orthorhombic KF3 [Pnnm] was studied in r2SCAN, where its magnetic moment equals 0.0 Bohr magnetons per atom.
tetragonal ZnAlBO4 [I-4] was studied in HSE06, where its magnetic moment equals 0.0 Bohr magnetons per atom.
Within r2SCAN, rhombohedral Mo6Mn [R-3] is found to have a magnetic moment of 0.0 Bohr magnetons per atom.
tetragonal BaIr2B2 [I4/mmm] was studied in r2SCAN, where its magnetic moment equals 0.0 Bohr magnetons per atom.
TmOI [P4/nmm] was studied in vdW-DF-cx (remark: 4f moments left out), where its magnetic moment equals 0.0 Bohr magnetons per atom.
Within r2SCAN, hexagonal AcAgSn [P6_3/mmc] is found to have a magnetic moment of 0.0 Bohr magnetons per atom.
Within r2SCAN, Zr5Ir3B [P63/mcm] is found to have a magnetic moment of 0.0 Bohr magnetons per atom.
hexagonal TiMoP2 [P-6m2] was studied in r2SCAN, where its magnetic moment equals 0.0 Bohr magnetons per atom.
orthorhombic BiSeI [Pmmn] was studied in r2SCAN+rVV10, where its magnetic moment equals 0.0 Bohr magnetons per atom.
Within r2SCAN, KZnInBrCl3 [Pnma] is found to have a magnetic moment of 0.0 Bohr magnetons per atom.
Within r2SCAN+rVV10, orthorhombic Fe3Pt2Cu [Cmmm] is found to have a magnetic moment of 1.7 Bohr magnetons per atom.
Within r2SCAN+rVV10, rhombohedral (C3H9S)2(B12H12) [R-3] is found to have a magnetic moment of 0.0 Bohr magnetons per atom.
tetragonal Nd2SbTe3 [P-4m2] was studied in r2SCAN+rVV10 (remark: 4f moments left out), where its magnetic moment equals 0.0 Bohr magnetons per atom.
monoclinic LiTaSi2O7 [P2_1] was studied in r2SCAN, where its magnetic moment equals 0.0 Bohr magnetons per atom.
Within r2SCAN+rVV10, tetragonal Cs5(N3)Cl4 [P4/mmm] is found to have a magnetic moment of 0.0 Bohr magnetons per atom.
Tl2Ta3S6 [R32] was studied in r2SCAN+rVV10, where its magnetic moment equals 0.0 Bohr magnetons per atom.
Within r2SCAN, tetragonal Ra2LaTaO6 [I4/m] is found to have a magnetic moment of 0.0 Bohr magnetons per atom.
Within r2SCAN, monoclinic LuSc(BO3)2 [P2_1/c] is found to have a magnetic moment of 0.0 Bohr magnetons per atom.
Within r2SCAN, monoclinic SbS3F5 [C2] is found to have a magnetic moment of 0.0 Bohr magnetons per atom.
Within r2SCAN, orthorhombic K3AgCl4 [Pmm2] is found to have a magnetic moment of 0.0 Bohr magnetons per atom.
Within r2SCAN+rVV10, Hf2NCl2 [R-3m] is found to have a magnetic moment of 0.0 Bohr magnetons per atom.
PbS [C2/m] was studied in r2SCAN, where its magnetic moment equals 0.0 Bohr magnetons per atom.
Within r2SCAN, orthorhombic Sr2Pt [Pnma] is found to have a magnetic moment of 0.0 Bohr magnetons per atom.
Within r2SCAN, NaAgS [P4/nmm] is found to have a magnetic moment of 0.0 Bohr magnetons per atom.